First-principles data

Calculations on KBa2CrTe5 [Cmcm] with r2SCAN+rVV10 (remark: the magnetic order is undecided) yield a largest atomic moment of 3.18 μB, a magnetisation of 0.11 T, a size of the spin polarisation at Fermi level of 28 % and a lead of parallel spins over the best other order of 3 meV per magnetic atom.